Calculated properties

t-phase (P42/nmc) ZrO₂ containing 12.5 at.% Al on a cation basis and compensating V_O on 3.12% of the O sites, with Al successively filling adjacent cation planes parallel to (001) of the polar phase, unstrained Zr₂₈Al₄O₆₂ supercell by HSE06 on r2SCAN+rVV10 geometries (remark: the same calculation in r2SCAN+rVV10 missed its lab check; the polar phase is strongly distorted) => energy relative to the polar Pca21 phase -12.8 meV per formula unit
monoclinic ZrO₂, space group P21/c, with Mg on 3.12% and Mo on 3.12% of cation sites, no applied stress, one SQS realization with cell contents Zr₃₀MgMoO₆₄ by DFT (PBEsol) (remark: not checked against measurements) => energy relative to the polar Pca21 phase -50.1 meV per formula unit
monoclinic (P21/c) HfO2 with Sc on 6.25% of the cation sites and P on 6.25% of the cation sites, stress-free, one quasi-random Hf28Sc2P2O64 cell by DFT (PBEsol) (remark: not checked against measurements) => energy relative to the polar Pca21 phase -68.9 meV per formula unit
Mg-doped Pbcn HfO₂ with 3.12% of the cation sites substituted, charge-compensating vacancies on 1.56% of the O sites and additional uncompensated vacancies on 1.56% of the O sites, no applied stress, one SQS realization with cell contents Hf₃₁MgO₆₂ by HSE06 on r2SCAN+rVV10 geometries (remark: not checked against measurements) => energy relative to the polar Pca21 phase 23.6 meV per formula unit
HfO₂ in the antipolar Pbca structure, dual-substituted on the cation sublattice with 6.25% Y and 6.25% P, no applied stress, one SQS realization with cell contents Hf₂₈Y₂P₂O₆₄ by DFT-LDA (remark: not checked against measurements) => energy relative to the polar Pca21 phase 9.2 meV per formula unit
antipolar Pbca phase of Hf₀.₇₅Zr₀.₂₅O₂ with Sc substituted on 12.5% of the cation sites and 3.12% of the O sites vacant for charge compensation, no applied stress, one SQS realization with cell contents Hf₂₁Zr₇Sc₄O₆₂ by r2SCAN meta-GGA (remark: not checked against measurements) => energy relative to the polar Pca21 phase -5.4 meV per formula unit
Sr:ZrO₂, monoclinic P21/c, with Sr on 3.12% of cation sites, compensating V_O on 1.56% and uncompensated V_O on 3.12% of O sites, no applied stress, one SQS realization with cell contents Zr₃₁SrO₆₁ by HSE06 on r2SCAN+rVV10 geometries (remark: not checked against measurements) => energy relative to the polar Pca21 phase -38.6 meV per formula unit
Hf₀.₅Zr₀.₅O₂ in the tetragonal P42/nmc structure with Pr replacing 18.8% of the cations, charge-balanced by vacancies on 4.69% of the O sites, no applied stress, one SQS realization with cell contents Hf₁₃Zr₁₃Pr₆O₆₁ by HSE06 on r2SCAN+rVV10 geometries (remark: the same calculation in r2SCAN+rVV10 missed its lab check; the polar phase is strongly distorted; the tetragonal cell is distorted, and is tetragonal only on average; nearer to cubic than to tetragonal) => energy relative to the polar Pca21 phase -49.0 meV per formula unit
Al/Mo co-doped tetragonal HfO₂ (P42/nmc) with 6.25% Al and 3.12% Mo on the cation sites, no applied stress, one SQS realization with cell contents Hf₂₉Al₂MoO₆₄ by r2SCAN meta-GGA (remark: the same calculation in r2SCAN+rVV10 missed its lab check; the tetragonal cell is distorted, and is tetragonal only on average) => energy relative to the polar Pca21 phase 11.0 meV per formula unit
antipolar orthorhombic (Pbca) Hf0.75Zr0.25O2 with Mg on 6.25% of the cation sites and compensating vacancies on 3.12% of the O sites, stress-free, one quasi-random Hf23Zr7Mg2O62 cell by r2SCAN meta-GGA (remark: not checked against measurements) => energy relative to the polar Pca21 phase -13.7 meV per formula unit
Ba/Mo co-doped tetragonal HfO₂ (P42/nmc) with 3.12% Ba and 3.12% Mo on the cation sites, no applied stress, one SQS realization with cell contents Hf₃₀BaMoO₆₄ by DFT (PBEsol) (remark: the same calculation in r2SCAN+rVV10 missed its lab check) => energy relative to the polar Pca21 phase 35.0 meV per formula unit
ZrO₂ in the tetragonal P42/nmc structure with Tb replacing 18.8% of the cations, charge-balanced by vacancies on 4.69% of the O sites, no applied stress, one SQS realization with cell contents Zr₂₆Tb₆O₆₁ by r2SCAN+rVV10 (remark: this method missed its lab check; the polar phase is strongly distorted; a more distorted form of the stress-free polar phase is lower; nearer to cubic than to tetragonal) => energy relative to the polar Pca21 phase -74.3 meV per formula unit